Simulation summary

crystal & symmetry & functional & result \\
\hline
triclinic Ag4P3 & No. 2 & r2SCAN+rVV10 & density 6.92 g/cm^3; decomposition energy ΔEd (compound minus competing phases) 38 meV atom⁻¹; cohesive energy of the solid 3.32 eV per atom; density of states at the Fermi level 0.14 per eV per atom \\
HfTiSbSe6 & C2/m & r2SCAN+rVV10 & density 5.95 g/cm^3; decomposition energy ΔEd (compound minus competing phases) 37 meV atom⁻¹; cohesive energy of the solid 4.40 eV per atom \\